## an adlayer of atomic Cl on Si-terminated ZrSi2(021) (axes c < a < b), 0.92 nm² cell
r²SCAN+rVV10//rev-vdW-DF2 results
remark: not checked against measurements; the surface itself rearranges; lies above a mixture of thinner and denser layers in rev-vdW-DF2
E<sub>f</sub> per adsorbate at 7.6 nm⁻² (average, referenced to Cl<sub>2</sub>(g)): -2.26 eV

## (111) face of TiN with a complete fluorine adlayer in the bulk-continuation nitrogen sites, HfCl4 adsorbed, cell footprint 0.93 nm²
r²SCAN+rVV10 results
closest Hf···F contact, Hf of the molecule to F of the surface: 3.47 angstrom
Bader net charge of the adsorbate: 0.03 e